Calculated properties

Crystal & Symmetry & Case & Functional & Remark & Result \\
\hline
beta-gallium sesquioxide & C2/m & Ca_Ga–Li_Ga pair, charge -2, spin 1/2, on the Ga site with 4 O at a mean 1.84 Å and the Ga site with 6 O at a mean 2.00 Å, about C1 symmetry, nucleus: Ca with 6 O at 2.15 to 2.36 Å, part of the defect, 2.28 Å from the atom with the most spin & DD-PBE0 on HSE06 geometries & - & eQV_zz/h for ⁴³Ca -3.59 MHz; Voronoi spin population of the atom -0.002 electrons \\
alpha-aluminum(III) oxide & R-3c & Ca_Al–N_O pair, charge +1, spin 1/2, about C1 symmetry, nucleus: Ca with 5 O at 2.09 to 2.50 Å and 1 N at 2.40 Å, part of the defect, 2.4 Å from the atom with the most spin & r2SCAN on HSE06 geometries & this charge is never the stable one & eQV_zz/h for ⁴³Ca -5.92 MHz; Voronoi spin population of the atom -0.001 electrons \\
monoclinic zirconium(IV) oxide & - & Ca_Zr–Ta_Zr pair, charge -2, spin 1/2, about C1 symmetry, nucleus: Ca with 7 O at 2.22 to 2.43 Å, part of the defect, 3.31 Å from the atom with the most spin & HSE06 & - & eQV_zz/h for ⁴³Ca -1.60 MHz; EFG asymmetry parameter η 0.58; Voronoi spin population of the atom 0.000 electrons \\
hexagonal gallium mononitride & - & Ca_Ga–In_Ga pair, charge +1, spin 1, about Cs symmetry, nucleus: Ca with 5 N at 2.19 to 2.90 Å, part of the defect, 2.26 Å from the atom with the most spin & r2SCAN on HSE06 geometries & - & eQV_zz/h for ⁴³Ca 2.76 MHz; Voronoi spin population of the atom 0.069 electrons \\
wurtzite AlN & P63mc & Ca on Al's site next to Ca on Al's site, charge -1, spin 1/2, about Cs symmetry, nucleus: Ca with 4 N at 2.18 to 2.24 Å, part of the defect, 2.21 Å from the atom with the most spin & r2SCAN on HSE06 geometries & - & eQV_zz/h for ⁴³Ca -3.13 MHz; Voronoi spin population of the atom 0.036 electrons \\